Simulation summary

compound	space group	case	functional	formation energy [eV per atom]	expt.
Ga2B3P5O20	P1	-	r2SCAN	-2.40	-
tetragonal La2Fe2O3S2	I4/mmm	-	r2SCAN	-2.33	-
cubic NaScIn2F6	Fm-3m	-	PBE	-2.79	-
tetragonal LiY2Si2	P4/mbm	-	PBE	-0.67	-
orthorhombic Y2Rh3B2	Cmcm	no spin	r2SCAN	-0.76	-
cubic FeBe4Ga	F-43m	-	r2SCAN	-0.07	-
NiGeO3	R-3	-	r2SCAN	-1.57	-
MnP-type MoAs	Pnma	-	r2SCAN+rVV10	-0.29	-
LuCo4B	P6/mmm	-	r2SCAN	-0.24	-
orthorhombic Ca2NiCoN2	Pmmm	-	r2SCAN	-0.74	-
monoclinic Li3Ga2H8(BH4)	C2	-	r2SCAN	-0.21	-
tetragonal Hf2Hg	I4/mmm	-	r2SCAN	-0.17	-
FeF3	Im-3	-	r2SCAN+U	-2.63	FeF3 (R-3c): formation enthalpy = -1020 kJ/mol
hollandite-type KIr4O8	I4/m	-	PBE	-0.84	-
BiCuTeBr2	R3m	-	HSEsol	-0.48	-
monoclinic Cs3Co4O8	Cm	-	r2SCAN+U	-1.27	-